First-principles data

Q: What does HSE06 ΔSCF give for an In atom (bonded to 3 O at 2.03 to 2.18 Å and 1 In at 2.75 Å; 2.9 Å from the defect's centre; 1.1 Å into the amorphous InGaZnO4 from the interface) at an O vacancy with added H (charge +1; 1.3 Å into the amorphous SiO2 from the interface) in a stack of SiO₂ on InGaZnO₄ (both amorphous) (remark: atoms' shifts narrowly missed their lab check; one small model of the interface; includes a wider rearrangement of the stack; atoms move off their sites; the passivant doesn't stay bonded at the defect; a lower structure may be missing)?
A: The core-level In 3d binding-energy shift (relative to the same atom without the defect) is -0.23 eV.